crystal	symmetry	case	theory	result
Ni2AuCuSn4	P-3m1	(10-10) surface, 7.0 Å film	HSE06	work function φ 4.13 eV
CoNi	P-6m2	(11-20) surface, 4.9 Å film	BEEF-vdW	density of electronic states g(E) within roughly 0.2 eV on either side of the Fermi level 1.425 states/eV per atom; spin polarisation in the vicinity of the Fermi level -71.87 %; largest atomic spin magnetic moment 1.924 μ_B
monoclinic Cs2U2O7	C2/m	-	HSE06	calculated largest energy gap near the Fermi level 3.509 eV; calculated HOMO-LUMO gap 3.509 eV
InAl4N5	I-4	C substituting for N (next to 3 Al and 1 In), 1 in 20	r2SCAN	total spin magnetic moment of the cell 1 μ_B; largest atomic spin magnetic moment 0.413 μ_B